DFT results

1. H/Si(110) at a coverage of one H on every top-layer Si atom, etch step (*Si)(*SiH)2SiF + HF(g) → (*SiH)2SiF2 + *SiH (HF breaking the Si-Si back bond), 1.25 nm² slab model: RPBE//r2SCAN+rVV10 (remark: not checked against measurements) pre-reaction adsorption energy (negative = favorable) -0.09 eV, product energy minus the sum of the isolated reactant energies -0.66 eV
2. isolated neutral Cs–Cs atom pair, most stable electronic state found, E = 0 for the dissociated atoms: scalar-relativistic PBE0 (remark: not checked against measurements) interatomic potential at 1.4 Å 97.65 eV, interatomic potential at 1.5 Å 72.42 eV, interatomic potential at 1.6 Å 54.18 eV, interatomic potential at 1.8 Å 29.49 eV, interatomic potential at 2 Å 16.16 eV, interatomic potential at 2.2 Å 8.943 eV
3. O interstitial in 10:1:1 (In:Ga:Zn) amorphous In-Ga-Zn oxide, at a site where it rests at charge 0 as a peroxide ion, with O bonded to In at 2.13 Å, In at 2.20 Å, and O bonded to In at 2.14 Å, In at 2.29 Å, In at 2.47 Å, Fermi level at the conduction band minimum, against ½O2: DFT-r2SCAN (remark: a learned potential made the glass; not checked against measurements, and a related check on crystals missed; one site in one model) defect formation energy, q = 0 0.93 eV, defect formation energy, q = -2 -0.43 eV
4. amorphous InGaZnO4 (bare surface), etch step PF3(g) → F (on 1 In and 1 Zn) + PF2 (on 1 O) (PF3 breaking its P-F bond), 1.16 nm² slab model: r2SCAN+rVV10 (remark: not checked against measurements; one patch of a glass that a learned potential made) E_act (adsorbed reactants → TS) 0.40 eV, E_TS (relative to separated reactants) -0.35 eV, reverse barrier 1.17 eV, effective activation energy E_a,eff (greatest rise from any state to any later state) 0.40 eV
5. a-Si3N4 with an areal density of 4.3 per nm² for NH2 and 4.3 per nm² for NH, reaction SiH2I2 → SiH2I* + I*, slab cell with a surface area of 1.16 nm²: r2SCAN+rVV10 (remark: one patch of a glass that a learned potential made; the slab has a lower form) transition-state Bader charge of the reacting Si atom 2.51 e, transition-state Bader charge of the reacting I atom -0.62 e
6. Mo(acac)2* + H* → Mo(acac)* + Hacac* on Mo(321), Hacac: acetylacetone (enol), acac: acetylacetonate: harmonic transition-state theory on optB88-vdW//rev-vdW-DF2 (remark: the same calculation in rev-vdW-DF2 missed its lab check on barriers; a much lower path may exist; DFT didn't follow the whole path) log10 of the forward rate coefficient in s⁻¹ per surface site at 200 °C, for unit coverages of the reactants -12.2, log10 of the forward rate coefficient in s⁻¹ per surface site at 300 °C, for unit coverages of the reactants -7.4, log10 of the forward rate coefficient in s⁻¹ per surface site at 400 °C, for unit coverages of the reactants -4.1, log₁₀(k_−1/s⁻¹), reverse step, per site with θ = 1 for each reacting adsorbate, T = 300 °C -3.1
7. layered hexagonal (held flat) GaN with B on 8.33% of the cation sites, clamped to the wurtzite phase's (0001) plane at -2% biaxial strain, one quasi-random Ga44B4N48 cell: DFT-r2SCAN (remark: not checked against measurements) a lattice parameter 3.069 Å, c 5.834 Å
8. WC (space group P-6m2), silicon atoms randomly occupying tungsten lattice sites, 24% of W sites, equivalent to 11.8 per 100 total lattice sites: DFT-PBEsol (remark: some light atoms bonded to each other) RMS atomic displacement from lattice sites 0.20 Å, largest principal strain against the perfect crystal at equal volume (in any cell, uncertain by up to 2 points) 2.7 %
9. aqueous reaction of HF with SiF3–N(SiH3)2 (a molecular model of silicon nitride) to cleave the Si–N linkage, 3 additional explicit water molecules, 1 M etchant, associative mechanism: LC-ωPBE-D3(BJ)/SMD//B3LYP-D4 (remark: this method missed its lab check; the change with temperature is unreliable; ωB97M-V's Si-N barriers are far below those from measured etch rates) log10 of the Eyring rate constant per bond (s⁻¹) at 80 °C and 1 M etchant 6.1
10. gaseous GeCl3(OSiMe3)⁻, doublet, anion of: trichloro(trimethylsiloxy)germane: ωB97X-D3(BJ) highest Hirshfeld spin population among the chlorine atoms 0.22, Hirshfeld spin population on the trimethylsiloxo ligand 0.04
11. H out-diffusion at Si-terminated CoSi2(111), from the preferred subsurface site in the top 2.58 Å to the preferred adsorption site, at 2.0 H atoms per nm², without tunneling: RPBE + harmonic transition-state theory on rescaled rev-vdW-DF2 geometries and vibrations (remark: not checked against measurements; the thin clean slab is slightly more stable with its upper planes slid) base-10 logarithm of the rate constant in s⁻¹ at 200 °C 11.8, base-10 logarithm of the rate constant in s⁻¹ at 300 °C 12.0, base-10 logarithm of the rate constant in s⁻¹ at 400 °C 12.2
12. gas-phase reaction SeH(CF3) → SeH + CF3: PBE0-D3(BJ) bond dissociation enthalpy at 298 K 258.7 kJ/mol, reaction entropy at 298 K and 1 bar 149 J/(mol K)
13. amorphous InGaO_x (In/Ga = 3/1), O atom (bonded to 3 In; 2.79 Å from the defect) at an O vacancy holding two H (charge +2; as one H on metal and a hydroxyl; the missing O was bonded to 2 In and 2 Ga; nearest metals Ga at 2.0 Å, In at 2.2 Å, Ga at 2.2 Å, In at 2.7 Å and Ga at 3.4 Å): DFT-r2SCAN (remark: not checked against measurements; a learned potential made the glass; without the cell's charged background, about 0.2 eV higher per unit of positive charge; with the core hole its sign may differ) initial-state O 1s core-level shift (CLS) from the mean O binding energy in the defect-free film -0.31 eV, initial-state contribution to the O 1s binding energy shift, referenced to the same atom with no defect present 0.11 eV
14. dielectric stack of HfO2 on nitrided SiO2 on the (001) surface of silicon, O atom (bonded to 3 Hf at 2.02 to 2.19 Å; 2.0 Å into the amorphous HfO2 from the SiO2/HfO2 interface nearest the channel's upper face) in a stack: DFT-HSE06 (remark: one small model of the interface) ground-state IAO charge of O -0.79 e
15. wurtzite Al0.67Sc0.33N with Y on 16.7% of the cation sites, stress-free, one quasi-random Al24Sc16Y8N48 cell: DFT-HSE06 (remark: not checked against measurements) a lattice parameter 3.405 Å, c 5.009 Å
16. (-111)-oriented monoclinic HfO2 after surface hydroxylation (2.3 × 10¹⁴ terminal and 2.3 × 10¹⁴ bridging OH groups/cm²), surface O atom (bonded to 3 Hf, and to Hf of the adsorbate; 1.0 Å below the adsorbate-free surface's top heavy atom) beside the adsorbed product of the step O-H* + O-Hf(OMe)3* → (O)2Hf(OMe)2* + MeOH (earlier: Hf(OMe)4 monomer binds at O-H and loses OMe as MeOH), at a coverage of 0.76/nm²: r2SCAN ΔSCF on r2SCAN+rVV10 geometries (remark: its lab check passed, but had no case like this; the product may have lower forms) oxygen 1s ionisation energy referred to the adsorbate-free surface's vacuum level after calibration against a single measured line 535.41 eV, O 1s relative binding energy (substrate line set to zero) 0.21 eV, initial-state contribution to the substrate-referenced oxygen 1s binding-energy shift 0.20 eV, O 1s XPS shift due to final-state effects, measured from the substrate's own peak 0.01 eV
17. bare Cu(111), MoO2Cl2 adsorbed on a full inhibitor layer of butanethiol (bound by BuSH → C4H9S* + ½ H2; 6.1 per nm²), less one molecule per cell,, 1.48 nm² cell: optB88-vdW//r2SCAN+rVV10 (remark: not checked against measurements; the inhibitors move aside, over an unknown barrier) molecular E_ads, negative for exothermic adsorption -0.95 eV
18. gaseous RuH(PF3)4, name: hydridotetrakis(trifluorophosphine)ruthenium: r2SCAN-D4//ωB97X-D3(BJ) (remark: not checked against measurements) vertical ionization potential 8.02 eV, adiabatic ionization energy 7.30 eV, vertical electron affinity EA_v 2.29 eV, adiabatic electron affinity EA_ad 3.35 eV, anion VDE 4.46 eV
19. the gas-phase dissociative electron attachment e⁻ + NbFCl2 → NbFCl⁻ + Cl: PBE0-D3(BJ)//ωB97X-D3(BJ) (remark: not checked against measurements; a ground state's spin is unsure) reaction threshold energy from thermochemistry at 0 K 3.47 eV
20. layered hexagonal (held flat) AlN with Zn on 8.33% of the cation sites and Si on 8.33% of the cation sites, clamped to the wurtzite phase's (0001) plane at -2% biaxial strain, one quasi-random Al40Zn4Si4N48 cell: r2SCAN+rVV10 V per cation 18.58 Å3, c/a axial ratio 1.529, half the trace of the in-plane stress tensor (tensile positive) -45.1 GPa
21. CHCHCHCHCH adsorbed on I-precovered Rh(111) with 3.0 I atoms per nm², lateral cell area: 1.01 nm²: optB88-vdW//rev-vdW-DF2 (remark: the same calculation in rev-vdW-DF2 missed its lab check on clean surfaces) formation energy w.r.t. CH4(g) + H2(g) 4.38 eV, change in E_ads with respect to the pristine surface (positive = less strongly bound) 0.25 eV
22. O interstitial in 1:1:2 (In:Ga:Zn) amorphous In-Ga-Zn oxide, charge -1, with O bonded to Ga at 1.85 Å, Ga at 1.88 Å: DFT-r2SCAN (remark: a learned potential made the glass) Bader charge on that O atom -0.98 e
23. ferroelectric LiTaO3 (space group R3c), Zr on Ta's site, in the growth that favours it most, with chemical potentials relative to the elements of -9.04 eV for Zr and -8.51 eV for Ta: r2SCAN with HSE06 band edges + a polaron self-interaction correction (remark: not checked against measurements) defect formation energy at the valence band maximum (q = 0) 2.12 eV
24. COH on Al/Rh-terminated RhAl(110): rev-vdW-DF2 shortest adsorbate-to-substrate C–Rh bond distance 1.96 Å, C–O bond length in the adsorbate 1.31 Å, O–H bond length in the adsorbate 0.98 Å